Computed values

Compound, Case, Theory, Remark, Work function with the adsorbate [eV]
clean NiSi(010) surface (indexed in Pnma with b as the shortest axis), "intact adsorbed SiH3(NMe2), adsorption density 0.89 nm⁻²", r²SCAN on r²SCAN+rVV10 geometries, "the thin slab distorts; the surface is metastable, as it has a lower form", 3.75
bare Cu(110), "adsorbed product of the step H2O → OH* + H* (H2O dissociates at a bond to H), coverage 0.93 per nm²", r²SCAN on r²SCAN+rVV10 geometries, the product may have lower forms, 4.68
distorted form of the adsorbate-free c-TaN(100) surface, "reacted MoOCl4 (split into Cl4Mo (on N and Ta) and O (on Ta)), adsorption density 0.65 nm⁻²", r²SCAN on r²SCAN+rVV10 geometries, "the thin slab distorts; the surface is metastable, as it has a lower form; other products may be lower", 4.84
clean (001)-oriented C54 TiSi2 surface, "intact adsorbed TiI4, adsorption density 0.64 nm⁻²", r²SCAN on r²SCAN+rVV10 geometries, "the thin slab distorts; the surface is metastable, as it has a lower form; partly dissociated, with a bond stretched by over 18%", 4.23